DFT results

With r²SCAN+rVV10, we obtain for Bi3SbSe6 [P2_1/m, No. 11] a hydrogenic donor binding energy of 1.7 meV, an effective Bohr radius of a hydrogenic donor of 82.9 Å and an ε_static (point-charge screening) of 51.1.
With r²SCAN+rVV10, we obtain for yttrium(III) selenide [P-3m1, No. 164] a hydrogenic donor binding energy of 77.5 meV, an effective Bohr radius of a hydrogenic donor of 7.6 Å and an ε_static (point-charge screening) of 12.1.
Calculations on NaLiBi2Se4 [R-3m, No. 166] with r²SCAN+rVV10 yield a hydrogenic donor binding energy of 1.7 meV, an effective Bohr radius of a hydrogenic donor of 84.4 Å and an ε_static (point-charge screening) of 53.3.
With r²SCAN, we obtain for LuCuSe2 [C2/m, No. 12] a hydrogenic donor binding energy of 94.5 meV, an effective Bohr radius of a hydrogenic donor of 5.2 Å and an ε_static (point-charge screening) of 14.4.
Calculations on YAcSe3 [Cmcm, No. 63] with r²SCAN+rVV10 yield a hydrogenic donor binding energy of 32.2 meV, an effective Bohr radius of a hydrogenic donor of 13.3 Å and an ε_static (point-charge screening) of 16.9.
With r²SCAN, we obtain for Pb2YSbO6 [R3, No. 146] a hydrogenic donor binding energy of 1.4 meV, an effective Bohr radius of a hydrogenic donor of 65.3 Å and an ε_static (point-charge screening) of 81.8.
Calculations on CdZn3In2Al2As4S4 [P1, No. 1] with r²SCAN yield a hydrogenic donor binding energy of 16.8 meV, an effective Bohr radius of a hydrogenic donor of 40.2 Å and an ε_static (point-charge screening) of 10.7.
With r²SCAN+rVV10, we obtain for InSiSe3 [P-31m, No. 162] a hydrogenic donor binding energy of 14.6 meV, an effective Bohr radius of a hydrogenic donor of 40.3 Å and an ε_static (point-charge screening) of 12.4.